DFT results

r2SCAN+rVV10 gives Li2BaAu (R3m) an elongation of the equilibrium shape of 1, a flatness of the equilibrium shape of 1.084, a share of the equilibrium shape on its main form of face of 25 %, a mean surface energy of the equilibrium shape of 0.55 J/m², a formation energy of a 5 nm particle of -0.259 eV per atom and a sphericity of the equilibrium shape of 0.97.

r²SCAN gives Y2ZnSe (Cmcm) an elongation of the equilibrium shape of 1.01, a flatness of the equilibrium shape of 1.68, a share of the equilibrium shape on its main form of face of 50 %, a mean surface energy of the equilibrium shape of 0.71 J/m², a formation energy of a 5 nm particle of -1.075 eV per atom and a sphericity of the equilibrium shape of 0.82.

r2SCAN+rVV10 gives 1T-TiTe<sub>2</sub> an elongation of the equilibrium shape of 1, a flatness of the equilibrium shape of 2.99, a share of the equilibrium shape on its main form of face of 53 %, a mean surface energy of the equilibrium shape of 0.37 J/m², a formation energy of a 5 nm particle of -0.732 eV per atom and a sphericity of the equilibrium shape of 0.77.

r²SCAN gives Hf<sub>2</sub>N (P-3m1) an elongation of the equilibrium shape of 1.11, a flatness of the equilibrium shape of 1, a share of the equilibrium shape on its main form of face of 76 %, a mean surface energy of the equilibrium shape of 1.943 J/m², a formation energy of a 5 nm particle of -1.106 eV per atom and a sphericity of the equilibrium shape of 0.88.

r²SCAN predicts that La<sub>3</sub>Si<sub>2</sub> (P4/mbm) has an elongation of the equilibrium shape of 1.07, a flatness of the equilibrium shape of 1, a share of the equilibrium shape on its main form of face of 45 %, a mean surface energy of the equilibrium shape of 0.94 J/m², a formation energy of a 5 nm particle of -0.499 eV per atom and a sphericity of the equilibrium shape of 0.97.

r²SCAN gives Sn<sub>2</sub>Ga<sub>6</sub>Co (P-62m) (remark: with most of the surface rearranged) an elongation of the equilibrium shape of 1, a flatness of the equilibrium shape of 1.06, a share of the equilibrium shape on its main form of face of 38 %, a mean surface energy of the equilibrium shape of 0.549 J/m², a formation energy of a 5 nm particle of 0.123 eV per atom and a sphericity of the equilibrium shape of 0.96.

r²SCAN predicts that ZnCo<sub>2</sub>Zr<sub>2</sub> (Immm) has an elongation of the equilibrium shape of 1.04, a flatness of the equilibrium shape of 1.06, a share of the equilibrium shape on its main form of face of 37 %, a mean surface energy of the equilibrium shape of 1.98 J/m², a formation energy of a 5 nm particle of -0.030 eV per atom and a sphericity of the equilibrium shape of 0.96.

r2SCAN+U gives Fe<sub>2</sub>Cs<sub>4</sub>O<sub>5</sub> (C2/c) an elongation of the equilibrium shape of 1.56, a flatness of the equilibrium shape of 2.028, a share of the equilibrium shape on its main form of face of 62 %, a mean surface energy of the equilibrium shape of 0.29 J/m², a formation energy of a 5 nm particle of -1.596 eV per atom and a sphericity of the equilibrium shape of 0.79.

r²SCAN gives Ru<sub>7</sub>Mo (P-6m2) an elongation of the equilibrium shape of 1, a flatness of the equilibrium shape of 1.05, a share of the equilibrium shape on its main form of face of 33 %, a mean surface energy of the equilibrium shape of 3.06 J/m², a formation energy of a 5 nm particle of 0.293 eV per atom and a sphericity of the equilibrium shape of 0.95.

r2SCAN+rVV10 gives BiGa<sub>2</sub>As (I-42d) an elongation of the equilibrium shape of 1.04, a flatness of the equilibrium shape of 1, a share of the equilibrium shape on its main form of face of 51 %, a mean surface energy of the equilibrium shape of 0.66 J/m², a formation energy of a 5 nm particle of -0.048 eV per atom and a sphericity of the equilibrium shape of 0.95.

r²SCAN predicts that GaFeTa<sub>4</sub> (P4/mcc) has an elongation of the equilibrium shape of 1.05, a flatness of the equilibrium shape of 1, a mean surface energy of the equilibrium shape of 2.619 J/m², a formation energy of a 5 nm particle of 0.169 eV per atom and a sphericity of the equilibrium shape of 0.97.

r²SCAN predicts that CuZrGe (Pnma) has an elongation of the equilibrium shape of 1.01, a flatness of the equilibrium shape of 1.05, a share of the equilibrium shape on its main form of face of 24 %, a mean surface energy of the equilibrium shape of 1.73 J/m², a formation energy of a 5 nm particle of -0.419 eV per atom and a sphericity of the equilibrium shape of 0.95.

r²SCAN predicts that Sc6GeS3 (P21/m) has an elongation of the equilibrium shape of 1.02, a flatness of the equilibrium shape of 1.067, a share of the equilibrium shape on its main form of face of 21 %, a mean surface energy of the equilibrium shape of 1.03 J/m², a formation energy of a 5 nm particle of -1.297 eV per atom and a sphericity of the equilibrium shape of 0.93.

r2SCAN+rVV10 gives ZrYSb (I4/mmm) an elongation of the equilibrium shape of 1, a flatness of the equilibrium shape of 1.23, a share of the equilibrium shape on its main form of face of 34 %, a mean surface energy of the equilibrium shape of 1.32 J/m², a formation energy of a 5 nm particle of -0.692 eV per atom and a sphericity of the equilibrium shape of 0.93.

r2SCAN+rVV10 gives BiLa<sub>3</sub>Te<sub>2</sub> (Cmmm) an elongation of the equilibrium shape of 1.02, a flatness of the equilibrium shape of 1.03, a mean surface energy of the equilibrium shape of 0.614 J/m², a formation energy of a 5 nm particle of -1.483 eV per atom and a sphericity of the equilibrium shape of 0.81.

r²SCAN predicts that ZrTaN (P4/nmm) has an elongation of the equilibrium shape of 1, a flatness of the equilibrium shape of 1.132, a share of the equilibrium shape on its main form of face of 41 %, a mean surface energy of the equilibrium shape of 2.08 J/m², a formation energy of a 5 nm particle of -1.014 eV per atom and a sphericity of the equilibrium shape of 0.87.

r²SCAN predicts that CuMn<sub>4</sub>Ti<sub>5</sub> (P4/mmm) has an elongation of the equilibrium shape of 1 and a flatness of the equilibrium shape of 1.06.

r2SCAN+rVV10 predicts that Chevrel Mo<sub>3</sub>Se<sub>4</sub> has an elongation of the equilibrium shape of 1, a flatness of the equilibrium shape of 1.03, a mean surface energy of the equilibrium shape of 0.522 J/m², a formation energy of a 5 nm particle of -0.497 eV per atom and a sphericity of the equilibrium shape of 0.88.

r2SCAN+rVV10 predicts that LiPdBi2 (P-3m1) (remark: with most of the surface rearranged) has an elongation of the equilibrium shape of 1, a flatness of the equilibrium shape of 1.12, a share of the equilibrium shape on its main form of face of 41 %, a mean surface energy of the equilibrium shape of 0.728 J/m², a formation energy of a 5 nm particle of -0.228 eV per atom and a sphericity of the equilibrium shape of 0.96.

r²SCAN gives Ta3W6Mo (P21/m) an elongation of the equilibrium shape of 1, a flatness of the equilibrium shape of 1.01, a mean surface energy of the equilibrium shape of 3.381 J/m², a formation energy of a 5 nm particle of 0.342 eV per atom and a sphericity of the equilibrium shape of 0.94.

r²SCAN gives Zr2Cu2Ga3 (Cmcm) an elongation of the equilibrium shape of 1.06, a flatness of the equilibrium shape of 1.05, a share of the equilibrium shape on its main form of face of 31 %, a mean surface energy of the equilibrium shape of 1.701 J/m², a formation energy of a 5 nm particle of -0.291 eV per atom and a sphericity of the equilibrium shape of 0.96.

r2SCAN+rVV10 gives Ti<sub>5</sub>Si<sub>3</sub> (P6<sub>3</sub>/mcm) an elongation of the equilibrium shape of 1, a flatness of the equilibrium shape of 1.14, a share of the equilibrium shape on its main form of face of 31 %, a mean surface energy of the equilibrium shape of 2.496 J/m², a formation energy of a 5 nm particle of -0.524 eV per atom and a sphericity of the equilibrium shape of 0.97.

r²SCAN predicts that La8InBi5 (I-4) has an elongation of the equilibrium shape of 1.01, a flatness of the equilibrium shape of 1, a mean surface energy of the equilibrium shape of 0.77 J/m², a formation energy of a 5 nm particle of -0.823 eV per atom and a sphericity of the equilibrium shape of 0.98.

r²SCAN gives Zr<sub>3</sub>InN<sub>2</sub> (P6<sub>3</sub>/mmc) an elongation of the equilibrium shape of 1.2, a flatness of the equilibrium shape of 1, a share of the equilibrium shape on its main form of face of 48.6 %, a mean surface energy of the equilibrium shape of 1.66 J/m², a formation energy of a 5 nm particle of -1.236 eV per atom and a sphericity of the equilibrium shape of 0.94.